SOGGA predicts that rhombohedral Sn4SSeTe2 in R3m (remark: without LO-TO splitting) has a highest-frequency Γ mode without LO–TO splitting of 193 1/cm.